formula	symmetry	system	theory	CBM effective mass [m_0]
Sr2AlNbO6	P4/mmm	-3% biaxial strain in the (100) plane, other dimensions held	DFT-LDA	0.38